Computed values

Calculations on As1 In5 P4 (I-4m2) with r2SCAN+SOC yield a ΔEf of -0.38 eV per atom.
Calculations on Mg5 Ni1 O6 (C2/m) with PBEsol+SOC yield a net spin moment of 0.17 μ_B/atom.
Calculations on Pb5 Se4 Te1 (Immm) with DFT-r2SCAN yield a mean atomic volume of 30.6 A^3/atom.
With PET-OMat-S (machine-learned potential), we obtain for Mo1 P3 Ta1 W1 (R3) a C44 of 179.4 GPa, a Poisson's ratio (Voigt–Reuss–Hill average) of 0.240, a longitudinal sound velocity vl (polycrystalline) of 6.103 km/s, a shear sound speed (polycrystalline) of 3.568 km/s and an elastic-constant Debye temperature TD of 477.5 K.
With MS-B86bl, we obtain for Fe1 Pd3 Zn2 (P4/mmm) a calculated band gap of 0.00 eV.
With r2SCAN+D4, we obtain for Ca1 Cs1 P1 (P4/nmm) (+0.5% (001) biaxial strain) a mean atomic volume of 34.8 A^3/atom.
With HISS+SOC, we obtain for Be1 Se2 Te2 Zn3 (Pmm2) (at p = 3 GPa) a calculated smallest direct gap of 2.673 eV.
With DFT-PBEsol, we obtain for Mg1 N4 W1 Zn2 (I-42m) a bulk modulus B of 151 GPa.